Calculated properties

Q: What does r²SCAN give for Sr₂NiRh₂ (Cmce, #64)?
A: The plasma frequency along a is 4.60 eV, the plasma frequency along b is 0.36 eV and the plasma frequency along c is 3.01 eV.